Ni(Me-amd)2 adsorbed on Al/Ni-terminated NiAl(110) precovered with 2.4 Me-amd per nm², 1.64 nm² cell, Me-amd: N,N'-dimethylacetamidinate by RPBE//rev-vdW-DF2 (remark: the same calculation in rev-vdW-DF2 missed its lab check on clean surfaces; an adsorbed state may be short-lived; it binds differently on the clean surface) → ΔE_ads relative to the clean surface (positive = weaker adsorption) 4.42 eV
Rh(MeCp) adsorbed on Rh(211) precovered with 5.6 O per nm², in-plane cell area 1.07 nm² by RPBE//rev-vdW-DF2 (remark: the same calculation in rev-vdW-DF2 missed its lab check on clean surfaces; an adsorbate's ring lies on the surface, and has nearly left its metal; the search may have missed a lower arrangement of the layer; it binds differently on the clean surface) → ΔE_ads relative to the clean surface (positive = weaker adsorption) 0.60 eV
adsorbed AlI3 on CoAl(110) (mixed Al/Co termination, CH2CHCH2 precoverage 3.3 nm⁻²), in-plane cell area 0.91 nm² by r²SCAN+rVV10//rev-vdW-DF2 (remark: the same calculation in rev-vdW-DF2 missed its lab check on clean surfaces; an adsorbate has partly split; it may split as it lands; a ligand has nearly left the adsorbed molecule; the slab's lower magnetic state isn't used) → ΔE_ads relative to the clean surface (positive = weaker adsorption) 1.38 eV
Mo(CH2CHCH2)4 on CO/Mo(110) at a precoverage of 9.1 CO/nm², in-plane cell area 1.75 nm² by rev-vdW-DF2 (remark: this method missed its lab check on clean surfaces; includes a transfer of charge that depends on the cell, and is probably overstated; it binds differently on the clean surface) → ΔE_ads relative to the clean surface (positive = weaker adsorption) 1.55 eV
adsorbed AlH(CH3)2 on Al3Sc(111) (mixed Al/Sc termination, N(CH3)2 precoverage 4.3 nm⁻²), in-plane cell area 1.16 nm² by rev-vdW-DF2 (remark: this method missed its lab check on clean surfaces; an adsorbed state may be short-lived; it binds differently on the clean surface) → ΔE_ads relative to the clean surface (positive = weaker adsorption) 0.07 eV
SiHCl3 adsorbed on Co/Si-terminated CoSi(100) precovered with 1.9 (EtCp) per nm², 1.56 nm² cell by r²SCAN+rVV10//rev-vdW-DF2 (remark: the same calculation in rev-vdW-DF2 missed its lab check on clean surfaces; it may split as it lands; a pose with a barely broken bond is lower; an adsorbed state may be short-lived; the slab's lower magnetic state isn't used; the clean surface's cell may differ in width; it binds differently on the clean surface) → ΔE_ads relative to the clean surface (positive = weaker adsorption) 0.61 eV
adsorbed SiH3N(CH3)2 on the Ni-terminated δ-phase Ni2Si(100) slab (lattice parameters b < a < c) with a preadsorbed CH2CHCH2 coverage of 2.9 nm⁻², in-plane cell area 1.05 nm² by r²SCAN+rVV10//rev-vdW-DF2 (remark: the same calculation in rev-vdW-DF2 missed its lab check on clean surfaces; the layer rearranges into a higher form than its reference, and a lower one may exist; it may split as it lands; an adsorbed state may be short-lived) → ΔE_ads relative to the clean surface (positive = weaker adsorption) 0.92 eV
Ru(tmm)(CO)3 adsorbed on Ru(10-15) precovered with 2.4 tmm per nm², 1.69 nm² cell, tmm: trimethylenemethane by RPBE//rev-vdW-DF2 (remark: the same calculation in rev-vdW-DF2 missed its lab check on clean surfaces; a ligand is bound by another atom than usual; it may split as it lands) → ΔE_ads relative to the clean surface (positive = weaker adsorption) 3.22 eV
SiCl4 adsorbed on Si-terminated Mo3Si(110) precovered with 4.4 Cl per nm², 1.35 nm² cell by r²SCAN+rVV10//rev-vdW-DF2 (remark: the same calculation in rev-vdW-DF2 missed its lab check on clean surfaces; it binds differently on the clean surface) → ΔE_ads relative to the clean surface (positive = weaker adsorption) -0.11 eV
TaBr5 on TaSi2(10-12) with Si termination and an Br precoverage of 6.5 per nm², in-plane cell area 1.53 nm² by optB88-vdW//rev-vdW-DF2 (remark: the same calculation in rev-vdW-DF2 missed its lab check on clean surfaces; an adsorbed state may be short-lived; the clean surface was searched harder than the layer; it binds differently on the clean surface) → ΔE_ads relative to the clean surface (positive = weaker adsorption) 1.31 eV
SiH3SiH2 adsorbed on Ni/Si-terminated NiSi(111) precovered with 0.6 iPr-dad per nm², 1.54 nm² cell, iPr-dad: 1,4-diisopropyl-1,4-diazabutadiene by RPBE//rev-vdW-DF2 (remark: the same calculation in rev-vdW-DF2 missed its lab check on clean surfaces; the clean surface's cell may differ in width) → ΔE_ads relative to the clean surface (positive = weaker adsorption) 0.04 eV
WCl6 adsorbed on the I-precovered (4.8 nm⁻²), Si-terminated (112) surface of tetragonal WSi2, in-plane cell area 1.24 nm² by r²SCAN+rVV10//rev-vdW-DF2 (remark: the same calculation in rev-vdW-DF2 missed its lab check on clean surfaces; the layer rearranges into a higher form than its reference, and a lower one may exist; an adsorbed state may be short-lived; it binds differently on the clean surface) → ΔE_ads relative to the clean surface (positive = weaker adsorption) 2.21 eV